Calculated properties

1. Si(111), with one H on each top Si atom, etch step (*Si)3SiH + MeOH(g) → (*Si)3Si(OCH3) + H2(g) (MeOH replacing H), 1.15 nm² cell: ωB97M-V//r2SCAN+rVV10 (remark: r2SCAN+rVV10 missed its lab check on barriers) activation energy Ea, referenced to the adsorbed state 1.63 eV, transition state energy with respect to the separated reactants 1.41 eV, ETS − E_products(ads) 2.15 eV, overall barrier including desorption (largest rise from any state to a later one) 1.63 eV
2. clean GaSb(110), reaction P (adatom) + Sb (top layer) → P (top layer) + Sb (adatom) (an adatom's exchange into the top layer), 1.58 nm² cell: RPBE//r2SCAN+rVV10 (remark: not checked against measurements; a lower path may exist) forward reaction barrier, Ea,fwd 0.72 eV, activation energy for the back reaction 0.94 eV
3. bare α-Al2O3(0001), etch step *AlCl + HCl(g) → *AlCl-Cl + H (on 1 O) (HCl splitting its H-Cl bond; once the site has reacted with 1 HCl), 1.37 nm² cell: RPBE//r2SCAN+rVV10 (remark: not checked against measurements; a barrierless path may exist) activation energy Ea, referenced to the adsorbed state 0.87 eV, transition state energy with respect to the separated reactants 0.41 eV, energy barrier for the back reaction 0.19 eV
4. H-precovered Si(001)-(2×1), reaction site excepted, with one C atom in the subsurface directly under the site, reaction Cl* + H* → HCl(g) (recombinative desorption) at neighbouring atoms of two dimers in one row (Si-Cl and Si-H), A = 2.36 nm² per surface cell: HSE06-D3(BJ)//r2SCAN+rVV10 (remark: r2SCAN+rVV10 missed its lab check on barriers; the saddle may be that of another motion) forward reaction barrier, Ea,fwd 3.08 eV, barrier for the back reaction of the adsorbed products 0.07 eV, overall energy barrier including desorption (largest rise from any state to a later one) 3.29 eV
5. Ru(0001) + 4.0 F nm⁻² (terrace), etch step *RuO3 + *F → RuO3F(g) (the Ru is an adatom, and takes F from the terrace), surface area of 1.01 nm² per cell: r2SCAN+rVV10 (remark: not checked against measurements; a higher saddle may lie on the way; a lower path may exist; other bonds change too; the path was followed in a higher electronic state) ΔE‡ 0.52 eV, ETS − E_products(ads) 0.25 eV
6. amorphous Si3N4 with 4.3 NH2 and 4.3 NH per nm², carrying the product of Ru(tmm)(CO)3 → Ru(tmm)(CO)2* + CO, reaction Ru(tmm)(CO)2* + H2 → Ru(tmm)(CO)2(H2) (which leaves the surface), A = 1.16 nm² per cell: rev-vdW-DF2//r2SCAN+rVV10 (remark: not checked against measurements; a higher saddle may lie on the way; its edge-sharing tetrahedra may be unusually reactive; one patch of a glass that a learned potential made; the slab has a lower form) activation energy Ea referenced to the adsorbed state 0.94 eV, ETS relative to the separated reactants 0.85 eV
7. AlN(0001), with NH2 on three in four of the top Al atoms and NH3 on the rest, reaction NH2* + Hacac → acac* + NH3 (Hacac = acetylacetone (enol)), 1.00 nm² cell: optB88-vdW//r2SCAN+rVV10 (remark: r2SCAN+rVV10 missed its lab check on barriers; from a constrained structure, not a true saddle; the polar slab has an unscreened field) activation energy Ea referenced to the adsorbed state 3.94 eV, ETS relative to the separated reactants 3.22 eV
8. amorphous SiO2 with a surface OH concentration of 4.1 × 10¹⁴ cm⁻², etch step (*O)2SiF2 + H2(g) → (*O)SiHF2 + *OH (H2 breaking the Si-O back bond; once the site has reacted with 1 HF), at the silicon atom that originally has 1.57 and 1.58 Å Si-F bonds and 1.60 and 1.61 Å Si-O bonds, losing the 1.61 Å bond, 1.45 nm² per cell: HSE06-D3(BJ)//r2SCAN+rVV10 with a CCSD(T) cluster correction (remark: r2SCAN+rVV10 missed its lab check on barriers; one patch of a glass that a learned potential made; one site of one small amorphous model; the surface is metastable, as it has a lower form) forward barrier from the adsorbed state 2.63 eV, TS energy relative to isolated reactants 2.58 eV, energy barrier for the reverse reaction 1.78 eV
9. bare AlN(11-20), reaction Be (adatom) + Al (top layer) → Be (top layer) + Al (adatom) (an adatom's exchange into the top layer), A = 1.07 nm² per surface cell: r2SCAN+rVV10 (remark: not checked against measurements) forward reaction barrier, Ea,fwd 1.22 eV, activation energy for the back reaction 1.66 eV
10. Si0.5Ge0.5(100)-(2×1) slab with one Cl adsorbed on each atom of the surface dimers, reaction Cl* + SiH2Cl2 → H* + SiHCl3, A = 1.22 nm² per cell: rev-vdW-DF2//r2SCAN+rVV10 (remark: r2SCAN+rVV10 missed its lab check on barriers; one random arrangement of the alloy) activation energy Ea referenced to the adsorbed state 1.27 eV, ETS relative to the separated reactants 1.04 eV
11. otherwise clean InP(001)-2×4 with mixed dimers, reaction AsH3(g) + Cl* → AsH2* + HCl(g) (exchange with a surface group; the molecule's H atom bonds to the surface group's Cl atom, and the rest of the molecule stays on the surface) at a surface In atom, a neighbouring P bears H, 2.77 nm² cell: HSE06-D3(BJ)//r2SCAN+rVV10 (remark: not checked against measurements; the barrier may be largely the molecule's release from another site) Ea (relative to the adsorbed state) 0.81 eV, ETS relative to separated reactants 0.15 eV, barrier for the back reaction of the adsorbed products 0.03 eV, overall energy barrier including desorption (largest rise from any state to a later one) 1.15 eV
12. amorphous HfO2 with 6.7×10¹⁴ OH/cm², reaction C3H9Si* + H2O → C3H10OSi + H* at a full inhibitor layer of hexamethyldisilazane (bound by SiMe3(NHSiMe3) + H* → SiC3H9* + SiC3H11N; 2.5 per nm²), A = 1.19 nm² per cell: rev-vdW-DF2//r2SCAN+rVV10 (remark: r2SCAN+rVV10 missed its lab check on layers' densities and losses; one patch of a glass that a learned potential made) activation energy Ea referenced to the adsorbed state 2.04 eV, ETS relative to the separated reactants 1.18 eV, adsorbed-product state energy with respect to the isolated reactants -0.26 eV, ΔEr for non-interacting reactants going to non-interacting products 0.40 eV, desorption energy E_des of the gas-phase product 0.67 eV